Within r2SCAN+U, Sr3Fe2NbO9 (P-3m1) is found to have an ε2^inter(3 eV) of 2.6 and an ε2^inter(5 eV) of 2.8.